First-principles data

crystal & space group & system & theory & result \\
\hline
hexagonal BiZnTi₆ & P-6m2, no. 187 & neutral Ti vacancy (V(Ti)) (site 2 of 2), 24-atom cell & HSE06 & density of states within about 0.4 eV of the Fermi level 0.706 states/eV per atom \\
Y4SiAs2Se & I-4m2 & Sb substituting for Se, 1 in 8 & PBEsol & density of states within about 0.4 eV of the Fermi level 0.245 states/eV per atom \\
Nb3In & Pm-3n & Zn substituting for Nb, 1 in 24 & PBEsol & density of states within about 0.4 eV of the Fermi level 1.083 states/eV per atom \\
monoclinic PtCo₇La₂Si₂ & C2/m, no. 12 & - & LDA & density of states within about 0.4 eV of the Fermi level 1.198 states/eV per atom; spin polarisation near the Fermi level -42.11 %; largest spin moment on one atom 0.836 μB \\
Sn4Si4C3Ge5 & P1 & Bi substituting for Ge (site 1 of 5), 1 in 10 & r2SCAN & density of states within about 0.4 eV of the Fermi level 0.138 states/eV per atom \\
orthorhombic Al₃Zn₃Hf₂ & Pmmm, no. 47 & Zn-site Ga (Ga(Zn)) (next to 4 Al, 4 Hf and 4 Zn), 1 in 12 & mTASK & density of states within about 0.4 eV of the Fermi level 0.243 states/eV per atom \\
ScZr4In & C2/m & Nb substituting for Sc, 1 in 6 & BEEF-vdW & density of states within about 0.4 eV of the Fermi level 1.203 states/eV per atom \\
Mg2ZrPt3 & P4/mmm & - & r2SCAN & density of states within about 0.4 eV of the Fermi level 0.488 states/eV per atom \\
tetragonal InAgCu₂Ba & I4mm, no. 107 & - & SCAN+rVV10 & density of states within about 0.4 eV of the Fermi level 0.434 states/eV per atom \\
In8N7As & Pm & neutral N vacancy (site 2 of 7), 32-atom cell & PBEsol & density of states within about 0.4 eV of the Fermi level 0.134 states/eV per atom \\
tetragonal InMg₈ & I4/mmm, no. 139 & neutral interstitial N atom (Nᵢ), 27-atom cell & HSE03 & density of states within about 0.4 eV of the Fermi level 0.369 states/eV per atom \\
Cr3Si-type PtNb₃ & - & Nb-site Hf (Hf(Nb)), 1 in 24 & r²SCAN+SOC & density of states within about 0.4 eV of the Fermi level 0.995 states/eV per atom \\
orthorhombic Cu₃AgLa₂As₄ & C222, no. 21 & As-site Zn (Zn(As)) (site 2 of 3), 1 in 12 & HSE06 & density of states within about 0.4 eV of the Fermi level 0.143 states/eV per atom \\
monoclinic SnIn₃Pt₂Ca₂ & Cm, no. 8 & - & LDA & density of states within about 0.4 eV of the Fermi level 0.374 states/eV per atom \\
tetragonal AgPdZr & P4/nmm, no. 129 & Zr-site Sc (Sc(Zr)), 1 in 8 & PBEsol & density of states within about 0.4 eV of the Fermi level 0.668 states/eV per atom \\
Nb2Cr3Si & P63/mmc & Ta substituting for Nb, 8.33% Ta & HSE06 & density of states within about 0.4 eV of the Fermi level 0.314 states/eV per atom \\